Computed values

According to r²SCAN+rVV10, SnCdO2 in P4mm (fixed SnGeO2 cell) (remark: doubtful: the gap is so narrow that the bands may be inverted) has a mean electron effective mass of 0.29 electron masses.